Simulation summary

Task: estimate the harmonic transition-state theory on RPBE//rev-vdW-DF2 result for the reaction CCHCH2CCCH2CH2CO* + O* → CCHCHCCCH2CH2CO* + OH* on the Ru(0001) surface.
Answer: log10 k_fwd (s⁻¹ per site, unit coverages) at 200 °C -1.3, log10 k_fwd (s⁻¹ per site, unit coverages) at 300 °C 1.2, log10 k_fwd (s⁻¹ per site, unit coverages) at 400 °C 3.1 and common logarithm of the rate constant of the back reaction in s⁻¹ per site, at 300 °C and unit coverages 5.0

Q: What does harmonic transition-state theory on optB88-vdW//rev-vdW-DF2 give for the reaction (CH3)3CNH* → (CH3)3CN* + H* on Mo(111) (remark: the same calculation in rev-vdW-DF2 missed its lab check on barriers)?
A: The decadic logarithm of the forward rate coefficient in s⁻¹ at 200 °C is 4.9, the decadic logarithm of the forward rate coefficient in s⁻¹ at 300 °C is 6.5, the decadic logarithm of the forward rate coefficient in s⁻¹ at 400 °C is 7.6 and the common logarithm of the rate constant of the back reaction in s⁻¹ per site, at 300 °C and unit coverages is 3.7.

Q: What does harmonic transition-state theory on RPBE//rev-vdW-DF2 give for CCHCHCC(C)O* → CHCHCC(C)O* + C* on Ir(211)?
A: The decadic logarithm of the forward rate coefficient in s⁻¹ at 200 °C is 0.3, the decadic logarithm of the forward rate coefficient in s⁻¹ at 300 °C is 2.6, the decadic logarithm of the forward rate coefficient in s⁻¹ at 400 °C is 4.2 and the common logarithm of the rate constant of the back reaction in s⁻¹ per site, at 300 °C and unit coverages is 2.3.

Q: What does harmonic transition-state theory on optB88-vdW//rev-vdW-DF2 give for the reaction Rh(acac)(cod)* → Rh(acac)* + cod* on Rh(211) precovered with 11.2 H per nm² (1.78 nm² cell, acac: acetylacetonate, cod: 1,5-cyclooctadiene) (remark: the same calculation in rev-vdW-DF2 missed its lab check on clean surfaces' barriers; a lower path may have been missed; only an estimate, as no saddle converged; may be too fast, as any rise to the separated fragments isn't counted)?
A: The decadic logarithm of the forward rate coefficient in s⁻¹ at 200 °C is 4.8, the decadic logarithm of the forward rate coefficient in s⁻¹ at 300 °C is 6.2, the decadic logarithm of the forward rate coefficient in s⁻¹ at 400 °C is 7.2 and the log10 of the reactive sticking probability at 300 °C, assuming no blocking by the layer is 0.0.

Task: estimate the harmonic transition-state theory on rev-vdW-DF2 result for Ti(C6H6)2(a) → Ti(C6H6)(a) + C6H6(a) at the Al-terminated Al3Ti(110) surface (remark: this method missed its lab check on barriers; DFT didn't follow the whole path).
Answer: decadic logarithm of the forward rate coefficient in s⁻¹ at 200 °C 3.1, decadic logarithm of the forward rate coefficient in s⁻¹ at 300 °C 4.9, decadic logarithm of the forward rate coefficient in s⁻¹ at 400 °C 6.2, common logarithm of the rate constant of the back reaction in s⁻¹ per site, at 300 °C and unit coverages -6.2 and base-10 logarithm of the reactive sticking coefficient at 300 °C -5.6

Task: estimate the harmonic transition-state theory on rev-vdW-DF2 result for the reaction Ir(acac)3* → Ir(acac)2* + acac* on Si-terminated IrSi(011) (axes b < a < c) (acac: acetylacetonate) (remark: this method missed its lab check on barriers; DFT didn't follow the whole path).
Answer: decadic logarithm of the forward rate coefficient in s⁻¹ at 200 °C 0.9, decadic logarithm of the forward rate coefficient in s⁻¹ at 300 °C 3.0, decadic logarithm of the forward rate coefficient in s⁻¹ at 400 °C 4.5, common logarithm of the rate constant of the back reaction in s⁻¹ per site, at 300 °C and unit coverages -27.2 and base-10 logarithm of the reactive sticking coefficient at 300 °C -1.3